First-principles data

Sr₂RhPt₃Sb₄ [P-4m2]
functional: r2SCAN
Sr 4d PDOS at EF (states/eV/Sr atom): 0.41
Rh 4d PDOS at EF (states/eV/Rh atom): 1.04
Pt 5d PDOS at EF (states/eV/Pt atom): 0.38
Sb 5s PDOS at EF (states/eV/Sb atom): 0.084
Sb 5p PDOS at EF (states/eV/Sb atom): 0.47

CrPd₆Au₂ [P4₂/mnm]
functional: r2SCAN
Cr 3d PDOS at EF (states/eV/Cr atom): 1.82
Pd 4d PDOS at EF (states/eV/Pd atom): 1.09
Au 5d PDOS at EF (states/eV/Au atom): 0.27

Na₃Tl₂TaSe₆ [C2/m]
functional: r2SCAN+rVV10
Tl 6s PDOS at EF (states/eV/Tl atom): 0.17
Tl 6p PDOS at EF (states/eV/Tl atom): 0.025
Ta 5d PDOS at EF (states/eV/Ta atom): 0.35
Se 4p PDOS at EF (states/eV/Se atom): 0.12

La₂Au₁₂Si₇ [P-3]
functional: r2SCAN
La 5d PDOS at EF (states/eV/La atom): 0.42
La 4f PDOS at EF (states/eV/La atom): 0.088
Au 5d PDOS at EF (states/eV/Au atom): 0.083
Si 3p PDOS at EF (states/eV/Si atom): 0.32

SrCa₁₂Ag₆ [Im-3]
functional: r2SCAN
Sr 4d PDOS at EF (states/eV/Sr atom): 0.92
Ca 3d PDOS at EF (states/eV/Ca atom): 0.49
Ag 4d PDOS at EF (states/eV/Ag atom): 0.022

La8Sn3Bi3 [C2]
functional: r2SCAN+rVV10
La 5d PDOS at EF (states/eV/La atom): 1.14
La 4f PDOS at EF (states/eV/La atom): 0.10
Sn 5s PDOS at EF (states/eV/Sn atom): 0.009
Sn 5p PDOS at EF (states/eV/Sn atom): 0.15
Bi 6s PDOS at EF (states/eV/Bi atom): 0.009
Bi 6p PDOS at EF (states/eV/Bi atom): 0.11

Ti₁₃Rh₈Al₉ [R3m]
functional: r2SCAN
Ti 3d PDOS at EF (states/eV/Ti atom): 0.32
Rh 4d PDOS at EF (states/eV/Rh atom): 0.11
Al 3p PDOS at EF (states/eV/Al atom): 0.085

Mg₃IrCu₂ [P-3m1]
functional: r2SCAN
Ir 5d PDOS at EF (states/eV/Ir atom): 0.41
Cu 3d PDOS at EF (states/eV/Cu atom): 0.061

CaNi₅Sb₃ [Cmcm]
functional: r2SCAN
Ca 3d PDOS at EF (states/eV/Ca atom): 0.31
Ni 3d PDOS at EF (states/eV/Ni atom): 0.57
Sb 5s PDOS at EF (states/eV/Sb atom): 0.032
Sb 5p PDOS at EF (states/eV/Sb atom): 0.34

BaCu3 [Pmmn]
functional: r2SCAN
Ba 5d PDOS at EF (states/eV/Ba atom): 0.71
Cu 3d PDOS at EF (states/eV/Cu atom): 0.075

Yb₃Co₂H₁₂ [P-3m1]
functional: r2SCAN
Yb 5d PDOS at EF (states/eV/Yb atom): 0.044
Yb 4f PDOS at EF (states/eV/Yb atom): 2.80
Co 3d PDOS at EF (states/eV/Co atom): 0.12
H 1s PDOS at EF (states/eV/H atom): 0.006

WBe₁₂ [I4/mmm]
functional: r2SCAN
W 5d PDOS at EF (states/eV/W atom): 0.46

PuSb (plutonium monoantimonide) [Fm-3m]
functional: r2SCAN+rVV10
Pu 6d PDOS at EF (states/eV/Pu atom): 0.12
Pu 5f PDOS at EF (states/eV/Pu atom): 0.39
Sb 5s PDOS at EF (states/eV/Sb atom): 0.001
Sb 5p PDOS at EF (states/eV/Sb atom): 0.043

HfTi₂TaN₄ [P2/m]
functional: r2SCAN
Hf 5d PDOS at EF (states/eV/Hf atom): 0.30
Ti 3d PDOS at EF (states/eV/Ti atom): 0.90
Ta 5d PDOS at EF (states/eV/Ta atom): 0.60
N 2p PDOS at EF (states/eV/N atom): 0.11

La3MnBi5 [P63/mcm]
functional: r2SCAN+rVV10
La 5d PDOS at EF (states/eV/La atom): 0.26
La 4f PDOS at EF (states/eV/La atom): 0.087
Mn 3d PDOS at EF (states/eV/Mn atom): 0.19
Bi 6s PDOS at EF (states/eV/Bi atom): 0.013
Bi 6p PDOS at EF (states/eV/Bi atom): 0.41

Sr₂TiPd₄Sb₃ [P-4m2]
functional: r2SCAN
Sr 4d PDOS at EF (states/eV/Sr atom): 0.41
Ti 3d PDOS at EF (states/eV/Ti atom): 1.08
Pd 4d PDOS at EF (states/eV/Pd atom): 0.28
Sb 5s PDOS at EF (states/eV/Sb atom): 0.027
Sb 5p PDOS at EF (states/eV/Sb atom): 0.46

Zr2TaC2 [C2/c]
functional: r2SCAN
Zr 4d PDOS at EF (states/eV/Zr atom): 0.45
Ta 5d PDOS at EF (states/eV/Ta atom): 0.47
C 2p PDOS at EF (states/eV/C atom): 0.091

MnFe2Rh [I-4m2]
functional: r2SCAN
Mn 3d PDOS at EF (states/eV/Mn atom): 0.50
Fe 3d PDOS at EF (states/eV/Fe atom): 1.19
Rh 4d PDOS at EF (states/eV/Rh atom): 0.39

FeNi₄Cu₃ [I4/mmm]
functional: r2SCAN
Fe 3d PDOS at EF (states/eV/Fe atom): 0.43
Ni 3d PDOS at EF (states/eV/Ni atom): 0.69
Cu 3d PDOS at EF (states/eV/Cu atom): 0.21

Co3PtTe8 [C2/m]
functional: r2SCAN+rVV10
Co 3d PDOS at EF (states/eV/Co atom): 0.37
Pt 5d PDOS at EF (states/eV/Pt atom): 0.099
Te 5s PDOS at EF (states/eV/Te atom): 0.009
Te 5p PDOS at EF (states/eV/Te atom): 0.41

Sr2IrO3 [Immm]
functional: r2SCAN
Sr 4d PDOS at EF (states/eV/Sr atom): 0.027
Ir 5d PDOS at EF (states/eV/Ir atom): 0.97
O 2p PDOS at EF (states/eV/O atom): 0.14

Zr₂Pd₈Si [Immm]
functional: r2SCAN
Zr 4d PDOS at EF (states/eV/Zr atom): 0.46
Pd 4d PDOS at EF (states/eV/Pd atom): 0.16
Si 3p PDOS at EF (states/eV/Si atom): 0.24

Mg₃CrRh₄ [P4/mmm]
functional: r2SCAN
Cr 3d PDOS at EF (states/eV/Cr atom): 0.68
Rh 4d PDOS at EF (states/eV/Rh atom): 0.45

Ag₂SnAsS₄ [P1]
functional: r2SCAN
Ag 4d PDOS at EF (states/eV/Ag atom): 0.24
Sn 5s PDOS at EF (states/eV/Sn atom): 0.65
Sn 5p PDOS at EF (states/eV/Sn atom): 0.26
As 4s PDOS at EF (states/eV/As atom): 0.083
As 4p PDOS at EF (states/eV/As atom): 0.23
S 3p PDOS at EF (states/eV/S atom): 0.62

La₆Zn₂In [Immm]
functional: r2SCAN
La 5d PDOS at EF (states/eV/La atom): 1.24
La 4f PDOS at EF (states/eV/La atom): 0.12
Zn 3d PDOS at EF (states/eV/Zn atom): 0.017
In 5s PDOS at EF (states/eV/In atom): 0.033
In 5p PDOS at EF (states/eV/In atom): 0.58

Mg₈CuIn₂ [Immm]
functional: r2SCAN
Cu 3d PDOS at EF (states/eV/Cu atom): 0.042
In 5s PDOS at EF (states/eV/In atom): 0.059
In 5p PDOS at EF (states/eV/In atom): 0.58

Gd6BiO12 [R-3]
functional: r2SCAN
Gd 5d PDOS at EF (states/eV/Gd atom): 0.031
Gd 4f PDOS at EF (states/eV/Gd atom): 0.14
Bi 6s PDOS at EF (states/eV/Bi atom): 0.001
Bi 6p PDOS at EF (states/eV/Bi atom): 0.005
O 2p PDOS at EF (states/eV/O atom): 0.46

Rh₃PdSn₄ [Pm]
functional: r2SCAN
Rh 4d PDOS at EF (states/eV/Rh atom): 0.39
Pd 4d PDOS at EF (states/eV/Pd atom): 0.18
Sn 5s PDOS at EF (states/eV/Sn atom): 0.051
Sn 5p PDOS at EF (states/eV/Sn atom): 0.39

La4Pd3Bi8 [P-4m2]
functional: r2SCAN+rVV10
La 5d PDOS at EF (states/eV/La atom): 0.59
La 4f PDOS at EF (states/eV/La atom): 0.13
Pd 4d PDOS at EF (states/eV/Pd atom): 0.48
Bi 6s PDOS at EF (states/eV/Bi atom): 0.022
Bi 6p PDOS at EF (states/eV/Bi atom): 0.60

CaYAgAu [F-43m]
functional: r2SCAN
Ca 3d PDOS at EF (states/eV/Ca atom): 0.46
Y 4d PDOS at EF (states/eV/Y atom): 1.07
Ag 4d PDOS at EF (states/eV/Ag atom): 0.057
Au 5d PDOS at EF (states/eV/Au atom): 0.082

Pd3PtAu2 [P4/mmm]
functional: r2SCAN
Pd 4d PDOS at EF (states/eV/Pd atom): 0.79
Pt 5d PDOS at EF (states/eV/Pt atom): 1.27
Au 5d PDOS at EF (states/eV/Au atom): 0.14

Au₂ZnGa [P4/mmm]
functional: r2SCAN
Au 5d PDOS at EF (states/eV/Au atom): 0.075
Zn 3d PDOS at EF (states/eV/Zn atom): 0.006
Ga 4s PDOS at EF (states/eV/Ga atom): 0.16
Ga 4p PDOS at EF (states/eV/Ga atom): 0.29